Calculated properties

rhombohedral CaMgAu2 (11-20) (R-3m, rhombohedral), 9.3 Å film
functional: HSE06
work function: 3.66 eV

orthorhombic TaAlB (001) (Cmcm, orthorhombic), 6.2 Å film
functional: r²SCAN
work function: 4.22 eV